When a substitutional As impurity at the Te site (As_Te) (6-fold site) in alpha-antimony(III) telluride (on 1 of 21 sublattice sites) is calculated with PBE+D3(BJ), the substitutional energy is 0.63 eV.
When In substituting for Sn in a sheet of SnAsSe3 (1 in 6) is calculated with DFT (PBE) (remark: doubtful: it includes the strain energy of another functional's geometry), the substitutional energy is 0.02 eV.
When a substitutional Cu impurity at the Ag site (Cu_Ag) in AgMo₂KC₂ in P6̄m2 (on 1 of 4 sublattice sites) is calculated with DFT (PBE), the substitutional energy is 0.19 eV.
When Si substituting for N in Al3NP2 in C222 (1 in 4) is calculated with MACE-MPA-0 (machine-learned potential), the substitutional energy is 3.59 eV.
We ran DFT (PBEsol) on a substitutional Zn impurity at the Al site (Zn_Al) (site 1 of 3) in Al₃Ga₂As₄Sb in R3m (on 1 of 12 sublattice sites) and found that its substitutional energy is 0.73 eV.
When Zn substituting for Ga in InGaN2 in P3m1 (1 in 9) is calculated with DFT (PBE), the substitutional energy is 2.00 eV.
When P substituting for Se in zinc-blende CdSe in F-43m (1 in 16) is calculated with PET-MAD-S 1.6+D3(BJ) (machine-learned potential), the substitutional energy is 1.86 eV.
When P substituting for C (site 2 of 5) in SiC in P3m1 (1 in 20) is calculated with PET-OMAD-S+D3(BJ) (machine-learned potential), the substitutional energy is 1.66 eV.
We ran DFT (r2SCAN) on Sb substituting for Ge (next to 3 Si and 1 Sn) in SnSi5C4Ge2 in R3 (1 in 4) and found that its substitutional energy is 1.90 eV.
When Cu substituting for Ni in TiNiSi4 in P4/mmm (1 in 4) is calculated with MACE-MPA-0 (machine-learned potential), the substitutional energy is 1.50 eV.
We ran DFT (PBEsol) on a substitutional As impurity at the Se site (As_Se) in Zn₂TeSe in P4̄m2 (on 1 of 8 sublattice sites) (remark: doubtful) and found that its substitutional energy is 1.63 eV.
When a substitutional As impurity at the Se site (As_Se) (site 1 of 3) in Ga₂In₂Se₃Te in P3m1 (on 1 of 12 sublattice sites) is calculated with DFT-LDA (remark: doubtful: it includes the strain energy of another functional's geometry), the substitutional energy is 1.41 eV.
When a substitutional Ge impurity at the Al site (Ge_Al) (site 3 of 4) in Al₄TaTi in Amm2 (on 1 of 24 sublattice sites) is calculated with PET-OMat-S (machine-learned potential), the substitutional energy is 0.45 eV.
When a substitutional Hg impurity at the Al site (Hg_Al) in rock-salt aluminum arsenide (on 1 of 16 sublattice sites) is calculated with DFT (r2SCAN) (remark: doubtful), the substitutional energy is 1.42 eV.
When Ga substituting for Ge in GeSb2S4 in R3m (1 in 4) is calculated with PET-OMat-S (machine-learned potential) (remark: doubtful: it includes the strain energy of another functional's geometry), the substitutional energy is -0.70 eV.
When a substitutional P impurity at the N site (P_N) in WC-type niobium mononitride in P6̄m2 ((0001)-oriented, in-plane biaxial strain of -0.5%, 1 of 27 sites doped) is calculated with MACE-MPA-0 (machine-learned potential), the substitutional energy is 2.98 eV.
When a substitutional Bi impurity at the Mo site (Bi_Mo) (next to 6 Se) in Mo₂SSe₃ in P3m1 (on 1 of 8 sublattice sites) is calculated with SevenNet-l3i5+D3(BJ) (machine-learned potential), the substitutional energy is 3.90 eV.
We ran r²SCAN+rVV10 on a substitutional Mn impurity at the W site (Mn_W) in Nb₂W in P3̄m1 (+1% equibiaxial strain in (0001) ∥ cubic {111}, replacing 1 in every 9) and found that its substitutional energy is 0.73 eV.
We ran MACE-MPA-0 (machine-learned potential) on Cu substituting for Ca in cotunnite-type CaH2 in Pnma (1 in 8) and found that its substitutional energy is 2.87 eV.
When a substitutional Ti impurity at the Nb site (Ti_Nb) in SbNbS₄ in P3m1 (on 1 of 4 sublattice sites) is calculated with PBE+D3(BJ), the substitutional energy is -0.85 eV.
We ran PET-MAD-S 1.6 (machine-learned potential) on a substitutional Pb impurity at the Bi site (Pb_Bi) in anti-ThCr2Si2-type BiLa₂O₂ (on 1 of 5 sublattice sites) and found that its substitutional energy is 0.36 eV.
When a substitutional Hg impurity at the Al site (Hg_Al) (next to 2 P and 2 Sb) in Al₃PSb₂ in Cm (on 1 of 15 sublattice sites) is calculated with PBE+rVV10L (remark: doubtful: it includes the strain energy of another functional's geometry), the substitutional energy is 1.20 eV.
We ran WC on a substitutional As impurity at the S site (As_S) (site 1 of 4) in WSSe in P3m1 (on 1 of 16 sublattice sites) (remark: doubtful: it includes the strain energy of another functional's geometry) and found that its substitutional energy is 1.87 eV.
We ran SevenNet-l3i5 (machine-learned potential) on Al substituting for Zn in ZnSiN2 in P3m1 (1 in 9) and found that its substitutional energy is -2.90 eV.
We ran DFT-LDA on a substitutional Ni impurity at the Zn site (Ni_Zn) in Al₅Zn₂ in C2/m (on 1 of 10 sublattice sites) (remark: doubtful: it includes the strain energy of another functional's geometry) and found that its substitutional energy is -0.87 eV.
When a substitutional I impurity at the Se site (I_Se) (site 2 of 2) in Zn₂SSe in P3m1 (on 1 of 8 sublattice sites) is calculated with SevenNet-0+D3(BJ) (machine-learned potential), the substitutional energy is 0.37 eV.
When a substitutional N impurity at the O site (N_O) (next to 2 Ta) in NbTaO₅ in Pm (on 1 of 20 sublattice sites) is calculated with DFT-LDA, the substitutional energy is 5.49 eV.
When Ta substituting for W (next to 5 S and 1 Te) in W4S5Te3 in Cm (1 in 8) is calculated with r²SCAN+D3(BJ), the substitutional energy is -1.12 eV.
We ran DFT (PBE) on a substitutional Bi impurity at the Sb site (Bi_Sb) in pyrite-type gold diantimonide (on 1 of 16 sublattice sites) and found that its substitutional energy is 0.10 eV.
When a substitutional Pb impurity at the Ge site (Pb_Ge) in PdIrGe in P4/nmm (on 1 of 8 sublattice sites) is calculated with DFT (PBE), the substitutional energy is 1.56 eV.
When a substitutional Si impurity at the Ga site (Si_Ga) (site 1 of 2) in InGa₂P₃ in P3m1 (on 1 of 8 sublattice sites) is calculated with DFT (r2SCAN), the substitutional energy is 1.58 eV.
We ran DFT-LDA on a substitutional In impurity at the Mo site (In_Mo) in MoWS₄ in P6̄m2 (on 1 of 4 sublattice sites) (remark: doubtful: it includes the strain energy of another functional's geometry) and found that its substitutional energy is 5.92 eV.